According to rev-vdW-DF2, an ordered monolayer of the thiol C11H22S (R-SH → RS* + ½ H2, R = undec-10-enyl) on bare Ni(111) (3.85 molecules per nm², 1 per cell) (remark: not checked against measurements; uncertain by about 0.2 μB) has an adsorption-induced change in the spin magnetic moment of the ferromagnetic slab of -0.3 μB per molecule.